First-principles data

crystal; case; theory; remark; initial-state oxygen 1s core-electron binding energy minus its mean value in the film without defects [eV]; ΔE_B(O 1s, initial state) with respect to the same site in the defect-free cell [eV]
melt-quenched amorphous InGaZnO4 (quench rate 3 K/ps); "O atom (bonded to 2 Ga and 1 Zn; 2.29 Å from the defect) at interstitial H (charge -1; as a hydroxyl; nearest metals Zn at 2.5 Å, Ga at 2.7 Å, Ga at 2.8 Å, Zn at 2.8 Å and In at 2.9 Å)"; DFT (r2SCAN); "not checked against measurements; a learned potential made the glass; metals trap two of the electrons, and in HSE06 such forms are almost never as stable as charge +1; without the cell's charged background, about 0.2 eV higher per unit of positive charge; with the core hole its sign may differ"; 0.17; 0.04